Computed values

MnFeGaO4 (Imma) was studied in r²SCAN+U, where its effective valence band density of states (300 K) equals 3.6e+19 per cm³, its energy separation to the next valence band of the same spin equals 0.02 eV and its separation of the valence-band edges of the two spin channels equals 0.72 eV. Within r2SCAN meta-GGA, BaPuO4 (Pbcm) is found to have an effective valence band density of states (300 K) of 9.3e+20 per cm³, an energy separation to the next valence band of the same spin of 0.00 eV and a separation of the valence-band edges of the two spin channels of 0.98 eV. Ga2V3O8 (C2/c, #15) was studied in r²SCAN+U, where its effective valence band density of states (300 K) equals 8.6e+19 per cm³, its energy separation to the next valence band of the same spin equals 0.23 eV and its separation of the valence-band edges of the two spin channels equals 0.09 eV. Rb2PuCl6 (P6_3mc, #186) was studied in r²SCAN+rVV10, where its effective valence band density of states (300 K) equals 5.6e+20 per cm³, its energy separation to the next valence band of the same spin equals 0.00 eV and its separation of the valence-band edges of the two spin channels equals 0.73 eV.